Simulation summary

formula  symmetry  method  remark  result
Ba2Ca2SbTe2Cl  No. 139  r²SCAN+D4  -  hole effective mass (harmonic mean over directions) 0.378 mₑ
Y2AgAuS4  No. 6  DFT (r2SCAN)  -  hole effective mass (harmonic mean over directions) 0.554 mₑ; largest normal-mode wavenumber at the simulation cell's Brillouin-zone center 329.5 cm⁻¹
RbPN2  No. 227  DFT-PBEsol  doubtful  hole effective mass (harmonic mean over directions) 0.701 mₑ
Mg6SSe2Te3  No. 6  DFT (r2SCAN)  doubtful  hole effective mass (harmonic mean over directions) 0.707 mₑ